Simulation summary

| Formula | Symmetry | Case | Functional | Remark | Result |
|---|---|---|---|---|---|
| a CuInP2S6-type monolayer of AgLaP2Se6 | - | in a form with no polar shift, on the polar form's lattice | HSE06 on r2SCAN+rVV10 geometries | not checked against measurements | total energy referenced to the polar configuration 137.93 meV per 10-atom cell |
| MoP | P-6m2 | Ti migration by the interstitial mechanism | HSE06 on r2SCAN geometries | not checked against measurements; a hybrid on so coarse a k-mesh is unreliable in a metal | migration barrier within the (001) plane 0.69 eV |